First-principles data

We ran HSE06 on KCmS2 (space group R-3m) and found that its theoretical bandgap is 3.09 eV.
When GaZrTe (space group P4/nmm) is calculated with r2SCAN, the theoretical bandgap is 0.00 eV.
When LaRuIn (space group Pnma) is calculated with r2SCAN, the theoretical bandgap is 0.00 eV.
We ran HSE06 on terlinguaite (Hg2OCl) and found that its theoretical bandgap is 2.78 eV.
We ran HSE06 on Sr4MoO6 (space group C2/c) and found that its theoretical bandgap is 1.81 eV.
We ran r2SCAN+rVV10 on Rb4MnPu3S8 (space group R-3m) and found that its theoretical bandgap is 0.00 eV.
When CeVO3 (space group P21/c) is calculated with HSE06, the theoretical bandgap is 2.68 eV.
When NaCa5O6 (space group C2/m) is calculated with HSE06, the theoretical bandgap is 0.00 eV.